DFT results

NaLi<sub>2</sub>BrI<sub>2</sub> (I4/mmm, #139), P = 4 GPa
functional: DD-r2SCANH
calculated E<sub>g</sub>^dir: 6.936 eV